Simulation summary

Compound & Space group & Case & Functional & Remark & Energy relative to the Pmma order with 25% unlike pairs [meV/atom] \\
\hline
orthorhombic In4SbBi3 & Pmma, #51 & Pmma ordering, 50% unlike pairs & HSE06 & doubtful: it includes the strain energy of another functional's geometry & 9.000 \\